Calculated properties

Formula  Space group  Theory  Result
PbSe3  P21/m  AMSET (on r2SCAN's bands)  photodiode electron mobility μ_n 162.2 cm²/Vs; mobility μ_p of holes in the photodiode material 201.0 cm²/Vs
tetragonal Fe₇Ga  No. 139  DFT-r2SCAN  modulus of elasticity in shear 60 GPa; Young's modulus E 160 GPa